Computed values

[DFT (r2SCAN)] germanium, vacancy-hydrogen pair (V_Ge–H_i), in its lowest form at each charge (remark: the spin is unsure): (-2/-1) thermodynamic transition level above the valence band edge = 0.30 eV, shift per unit pressure of the (-1/-2) defect level measured from the valence band edge, E_T − E_V = -1 meV/GPa, ∂(E_CBM − ε(-1/-2))/∂P = 48 meV/GPa
[RPBE//rev-vdW-DF2] reaction Ir(hfac)* + H* → Ir* + Hhfac* on Ir(100), Hhfac: hexafluoroacetylacetone (enol), hfac: hexafluoroacetylacetonate (remark: this method puts whole depositions too far uphill): reaction energy relative to isolated adsorbed species, without coadsorbate interactions = -0.13 eV
[RPBE//rev-vdW-DF2] the reaction Ni(iPr-dad)2(g) + 10/3 (CH3)2NNH2(g) → Ni(s) + 32/3 CH3NCH2(g) + 4/3 CH4(g), iPr-dad: 1,4-diisopropyl-1,4-diazabutadiene (remark: this method missed its lab check, putting depositions too far uphill): ΔE_el for the reaction = 2.86 eV, ΔG at 200 °C with each gas at 1 bar = -4.64 eV, ΔG at 300 °C with each gas at 1 bar = -6.00 eV, ΔG at 400 °C with each gas at 1 bar = -7.36 eV
[r²SCAN ΔSCF on r²SCAN+rVV10 geometries] wurtzite ZnO(10-10) bearing 11.9 F per nm² after fluorination, Cl atom (in Cl4Ta; bonded to Ta; one of 2 alike) of reacted TaCl5 (split into Cl4Ta (on F, O and Zn) and Cl (on Zn)), coverage 0.75 per nm² (remark: its lab check passed, but had no case like this; the surface is metastable, as it has a lower form; other products may be lower): Cl 2p3/2 binding energy (referenced to the vacuum level of the adsorbate-free surface, calibrated to one measured line) = 205.75 eV
[DFT (r2SCAN)] amorphous In-Zn oxide (In:Zn = 1:5), Zn atom (bonded to 4 O; 3.59 Å from the defect) at interstitial H (charge +1; as a hydroxyl; nearest metals Zn at 2.2 Å, Zn at 2.4 Å, Zn at 2.5 Å, Zn at 2.6 Å and Zn at 3.0 Å) (remark: such values missed their lab check; a learned potential made the glass; includes a lasting rearrangement of the glass): ⁶⁷Zn quadrupole coupling constant (C_Q) = -22.4 MHz, electric-field-gradient (EFG) asymmetry η = 0.27
[r²SCAN+rVV10] otherwise hydrogen-terminated Si(001)-2×1 surface, reaction Br* + H* → HBr(g) (recombinative desorption) at facing atoms of two dimer rows (Si-Br and Si-H), 2.36 nm² cell: shift in the cell's dipole toward the vacuum after the step and purge of any gaseous product, referenced to the pre-step surface = 0.12 e Å
[ωB97X-D3(BJ)] oxidative addition (OA) saddle point of the gas-phase reaction RhCl(CO) + PH3 → RhH(PH2)Cl(CO), singlet path: imaginary frequency ν‡ (absolute value) = 653 cm-1, Hirshfeld group charge Q of the atoms originating from the first reactant = -0.12 e
[RPBE on r²SCAN+rVV10 geometries] ferroelectric o-phase (Pca21) Hf0.5Zr0.5O2 (001) layer between two grounded W (110) contacts, 8 cation planes thick, ordered alloy, bcc W strained to fit the film, single domain, polarization counted from cubic fluorite, with Sn in place of all the outermost cations at its top interface, polarized away from the top interface (remark: not checked against measurements; an interface reacted): top-interface CBO shift from the stoichiometric-interface value = 0.76 eV
[LC-ωPBE-D3(BJ)/SMD//B3LYP-D4] Ge–N bond cleavage in GeF3-NHGe(OH)3 (a cluster model of an oxidized germanium nitride surface) by OH⁻ in aqueous solution, 3 further explicit waters, etchant at 1 mol/L, associative path (remark: this method missed its lab check): relative free energy ΔG of the Ge–N bond-breaking transition state TS5 at 25 °C (separated reactants taken as zero) = -92.5 kJ/mol, Gibbs energy ΔG of the post-reactive complex relative to the reactants at infinite separation (25 °C) = -111.6 kJ/mol
[DFT-PBEsol] polar o-Hf0.5Zr0.5O2 co-doped with cation-site Sc (6.25%) and anion-site Cl (3.12%), stress-free, one quasi-random Hf15Zr15Sc2O62Cl2 cell (remark: not checked against measurements): theoretical band gap (counting any defect levels) = 3.9 eV
[HSE06 (relaxed in HSE06)] interstitial hydrogen in amorphous indium tin zinc oxide (In:Sn:Zn = 1:1:1), 150-atom sample no. 2, Fermi level at the conduction band minimum, against ½H2 (remark: a learned potential made the glass; not checked against measurements; includes a lasting rearrangement of the glass): most-stable-site formation energy (charge -1, OH plus two adjacent trapped electrons) = -0.23 eV
[DFT (r2SCAN)] amorphous In-Ga-Zn oxide (In:Ga:Zn = 3:2:1), 102 O atoms, defect-free, quenched sample 4 (remark: not checked against measurements; a learned potential made the glass): standard deviation of the initial-state O 1s core-level shift across atoms = 0.35 eV, lowest initial-state O 1s BE shift relative to the site average = -1.16 eV, ΔBE_max(O 1s) (initial-state approximation, referenced to the site average) = 0.91 eV
[hybrid DFT (HSE06)] vacant Ga site near the interface of pseudomorphic Al0.5Ga0.5N on GaN(0001), 1.6 Å into the Al0.5Ga0.5N from interface 1, the Ga face, (0001), of GaN against Al0.5Ga0.5N, at a site bonded to 4 N, Fermi level at the VBM of GaN, against α-Ga (remark: one site in one model; a broken-symmetry spin state; a hybrid's energy for a metal is a doubtful reference; not checked against measurements): formation energy, charge state +1 = 7.14 eV
[r²SCAN on HSE06 geometries] MgO [Fm-3m], B on Mg's site next to F on O's site, charge +1, spin 1/2, about Cs symmetry, nucleus: O with 6 Mg at 2.04 to 2.13 Å, 4.19 Å from the atom with the most spin, mean of 2 alike (remark: in a test radical the isotropic part was over 25% off the all-electron value): ¹⁷O isotropic hyperfine coupling constant = -5.75 MHz, ¹⁷O anisotropic HFCC A_aniso (A∥ = A_iso + 2A_aniso) = -0.41 MHz
[r²SCAN+rVV10] short-circuited RhAl(001)/wz-Al0.67Sc0.33N(0001)/RhAl(001) heterostructure with each electrode terminated by its Rh plane, 8 cation planes thick, ordered alloy with zigzag chains of the rarer cation, CsCl-type RhAl strained to fit the film, abrupt single-domain model, polarized from bottom to top, with one N moved from the film's outermost layer into the electrode at the top interface, one per 83 Å², neutral cell, planes counted from the interface that the polarization points away from (remark: not checked against measurements; the electrode is strained by up to 5.3%): average cation Bader charge in cation layer 7 = 2.22 e, average cation Bader charge in cation layer 8 = 2.08 e
[ωB97X-D3(BJ)] gaseous CoCp(PF3), name: (cyclopentadienyl)(trifluorophosphine)cobalt: shortest distance from the central cobalt atom to a ligand carbon atom = 2.116 Å, longest Co–C distance from the central atom to a ligand = 2.204 Å, Co–P distance = 2.085 Å, angle subtended at Co by the cyclopentadienyl ring centre and the P atom = 135 °
[transition-state theory with Eckart tunneling on ωB97M-V//ωB97X-D3(BJ)] protolytic cleavage of a ligand from ReCl5 by HN(CH3)2 yielding Re(N(CH3)2)Cl4 and HCl in the gas phase (remark: this method missed its lab check on rates; strong spin-orbit coupling is left out): high-pressure-limit log₁₀(reaction efficiency per collision) at 100 °C = -6.7, high-pressure-limit log₁₀(reaction efficiency per collision) at 200 °C = -6.4, high-pressure-limit log₁₀(reaction efficiency per collision) at 300 °C = -6.1, high-pressure-limit log₁₀(reaction efficiency per collision) at 400 °C = -5.9
[binary-encounter-Bethe (BEB) theory on Hartree-Fock orbitals with an ωB97M-V threshold] gaseous SbH(tBu)2, name: bis(tert-butyl)hydridoantimony (remark: not checked against measurements): total electron impact ionisation cross-section at 8 eV = 0.00141 Å², total electron impact ionisation cross-section at 10 eV = 0.691 Å², total electron impact ionisation cross-section at 12 eV = 1.70 Å², total electron impact ionisation cross-section at 15 eV = 4.02 Å², total electron impact ionisation cross-section at 20 eV = 9.84 Å², total electron impact ionisation cross-section at 30 eV = 18.4 Å²
[LAK with a full core hole on r²SCAN geometries] amorphous In-Ga oxide (In:Ga = 1:5), O atom (neighbours Ga at 1.84 Å (which has 5 O), Ga at 1.98 Å (5 O), In at 2.07 Å (6 O)), defect-free, quenched sample 1, 1 eV broadening, energy scale calibrated to ZnO's measured peak (remark: not checked against measurements; a learned potential made the glass): O K-edge absorption cross section at the 1st of 3 peaks = 0.95 Mb, oxygen K-edge photoabsorption cross section at peak 2 of 3 = 0.73 Mb, photoabsorption cross-section σ at the 3rd of 3 O K-edge peaks = 0.76 Mb
[r²SCAN+rVV10] diamond(100)-(2×1), with one H on each dimer atom, after adsorbing 7.9 O per nm², 1.01 nm² cell: mean QTAIM (Bader) atomic charge in the starting surface, surface C subsequently bonded to 1 added O = 0.01 e, q_C from Bader analysis, averaged over surface C with 1 bonded added O, after modification = 0.51 e, mean d(C–C) of intact back bonds, pre-modification, surface C receiving 1 added O = 1.566 Å, d_bb(C–C), mean over intact back bonds, after modification, surface C bonded to 1 added O = 1.570 Å
[ωB97M-V//ωB97X-D3(BJ)] gaseous Ti(OMe)4(OMe2), name: (dimethyl ether)tetramethoxotitanium: O(2p) character of the hole left by vertical ionisation = 80 %, H(1s) character of the hole left by vertical ionisation = 13 %, C(2p) character of the hole left by vertical ionisation = 5 %, r_rms of the orbital vacated on vertical ionisation = 2.1 Å
[RPBE on rescaled rev-vdW-DF2 geometries] interstitial P atom beneath the NbSi2(10-12) surface with Si termination, 1.0 P atoms/nm², most stable site up to 2.15 Å deep (remark: the same calculation in rev-vdW-DF2 missed its lab check on pure metals; a host atom moved far off its site; metastable, as a structure with a displaced host atom lies over 1 eV lower): ΔE_abs for PH3(g) → P(abs) + 3/2 H2(g) (negative if exothermic) = 2.55 eV, energy relative to the P adatom = 3.65 eV
[DFT (r2SCAN)] O-doped wurtzite Al0.75Sc0.25N with O on 6.25% of anion sites and charge-compensating vacancies on 2.08% of cation sites, (0001) film at -2% biaxial strain, one quasi-random Al35Sc12N45O3 cell, lowest unconstrained path found for polarization reversal in 48 formula units (remark: not checked against measurements): transition-state energy for polarization switching, relative to the initial polar state = 73.1 meV per formula unit
[DFT-PBEsol] N/Rh(110) (single adatom) (remark: the same calculation in r2SCAN+rVV10 missed its lab check on barriers): minimum activation energy for surface diffusion by hopping = 0.544 eV
[DFT (r2SCAN)] α-Ga2O3 (R-3c) with In on 3.12% of the Ga sites (1.3×10²¹ cm⁻³), periodic array of neutral dopants, at the undoped r2SCAN lattice, no spin-orbit coupling (remark: the same calculation in HSE06 missed its lab check): theoretical change in the gap between the host-like VBM and CBM on doping = 0.009 eV
[HSE06 on r²SCAN geometries] amorphous In-Ga-Zn-O (In:Ga:Zn = 2:3:1), Ga atom (bonded to 4 O; 3.45 Å from the defect) at an O vacancy holding one H (charge +1; as H on metal; the missing O was bonded to 1 In, 1 Ga and 1 Zn; nearest metals In at 1.7 Å, Zn at 2.1 Å, Ga at 2.4 Å, In at 3.2 Å and In at 3.4 Å) (remark: such values missed their lab check; a learned potential made the glass; includes a lasting rearrangement of the glass): ⁷¹Ga quadrupolar coupling constant C_Q = -14.6 MHz
[DFT (r2SCAN)] zinc telluride, antimony-for-zinc substitution, net spin 1 μB at charge 0 and 0 μB at charge -1 (remark: this method missed its lab check): acceptor ionization energy (-1/0) = 1.36 eV, (-1/0) thermodynamic transition level below the conduction band edge = 0.44 eV
[r²SCAN+rVV10//rev-vdW-DF2] reaction SiH3Cl* → SiH2Cl* + H* on Si-terminated CoSi2(111) precovered with 6.3 CH2CHCH2 per nm², 1.12 nm² cell (remark: the same calculation in rev-vdW-DF2 missed its lab check on clean surfaces' barriers; the surface itself rearranges; the layer rearranges into a higher form than its reference, and a lower one may exist; the barrier may be too high, as the path starts above the reactants' lowest state; the search may have missed a lower arrangement of the layer; a lower path may have been missed; DFT didn't follow the whole path): reverse E_a relative to isolated adsorbed products = 1.61 eV
[HSE06+D3(BJ)] V_O + H near the interface of amorphous HfO2 on single-layer WS2, 1.1 Å into the amorphous HfO2 from interface 1 (remark: one site in one model; the defect moves or rebonds away from this site; a lower structure may be missing; not checked against measurements): E_b relative to an isolated H atom (positive if bound), E_F at the conduction-band minimum of monolayer WS2 = 2.40 eV
[HISS] zinc-blende AlAs [F-43m], Ti on Al's site, net spin 1 μB at charge 0 and 2 μB at charge -1 (remark: this method missed its lab check): acceptor ionization energy (-1/0) = 1.72 eV, (-1/0) thermodynamic transition level below the conduction band edge = 0.65 eV
[PBEsol ΔSCF on r²SCAN+rVV10 geometries] α-cristobalite SiO2 (101) with silanol number α_OH = 4.9 nm⁻² (single silanols), N atom (in C7H12HfN; bonded to 2 C and Hf; accepting an H bond from O) of the adsorbed product of the step O-Hf(C5H5)(NMe2)2* + H2 → O-HfH(C5H5)(NMe2)* + HNMe2 (earlier: HfCp(NMe2)3 binds at O-H and loses NMe2 as HNMe2), coverage 0.61 per nm² (remark: not checked against measurements; the product may have lower forms): core-level N 1s binding-energy shift relative to N bonded to 2 C and Hf in gaseous HfCp(NMe2)3, a mean over 3 such atoms = 0.84 eV
[hybrid DFT (HSE06)] CdMg3Te4 [P-43m], erbium-for-cadmium substitution, an ordered alloy, with the pure elements as reservoirs (remark: the guest's 4f shell is frozen; not checked against measurements): formation energy with the Fermi level at midgap = -1.50 eV, stable charge state q at midgap E_F = 1 e, E_f(q = +1, E_F = E_VBM) = -2.87 eV